formula; symmetry; case; functional; remark; result
amorphous ternary oxide containing indium and gallium in a mole ratio of 1 to 2; -; "O atom (bonded to 3 In; 3.49 Å from the defect) at interstitial H (charge -1; as H on metal; nearest metals In at 1.8 Å, In at 1.9 Å, Ga at 2.6 Å, Ga at 3.0 Å and Ga at 3.1 Å)"; HSE06 on r2SCAN geometries; "such values missed their lab check; a learned potential made the glass; usually not the lowest form at this charge; includes a lasting rearrangement of the glass"; C_Q(¹⁷O) 3.04 MHz
MoN; No. 62; V_Mo–P complex, P next to 3 N, including the vacancy's formation, P taken from PH3 with release of H2, removed Mo referred to the pure element; r2SCAN+rVV10 on rescaled r2SCAN geometries; "not checked against measurements; the defect's cell may have distorted, which slightly raises its energy"; "heat of solution without zero-point correction 3.55 eV; E_sol incl. r2SCAN ZPE 3.37 eV"
monoclinic HfO2(001) film on an amorphous SiO2 substrate; -; "interstitial H (charge +1; 0.6 Å into the amorphous SiO2 from the interface; nearest its centre are H at 0.0 Å, O at 1.0 Å and O at 1.4 Å) in a stack"; PBEsol on HSE06 geometries; "atoms' shifts narrowly missed their lab check; one small model of the interface"; "initial-state contribution to the defect-induced O 1s binding-energy shift of an atom 2.6 Å from the defect's center 0.56 eV; initial-state contribution to the defect-induced O 1s binding-energy shift of an atom 2.7 Å from the defect's center 0.38 eV; initial-state contribution to the defect-induced O 1s binding-energy shift of an atom 2.8 Å from the defect's center 0.40 eV; initial-state contribution to the defect-induced Si 2p binding-energy shift of an atom 2.8 Å from the defect's center 0.48 eV; initial-state contribution to the defect-induced Hf 4f binding-energy shift of an atom 3.1 Å from the defect's center 0.41 eV; initial-state contribution to the defect-induced O 1s binding-energy shift of an atom 3.1 Å from the defect's center 0.32 eV"
amorphous In-Ga oxide (In:Ga = 1:5); -; "Ga atom (bonded to 5 O; 3.37 Å from the defect) at an O vacancy (charge 0; the missing O was bonded to 3 Ga; nearest metals Ga at 1.5 Å, Ga at 1.5 Å, Ga at 3.4 Å, Ga at 3.7 Å and Ga at 3.7 Å)"; r2SCAN meta-GGA; "not checked against measurements; a learned potential made the glass; includes a lasting rearrangement of the glass; with the core hole its sign may differ"; "Ga 1s binding energy shift in the initial-state approximation, relative to the Ga mean in the pristine film 0.06 eV; initial-state Ga 1s core-level binding energy shift relative to the same atom in the defect-free structure -0.15 eV"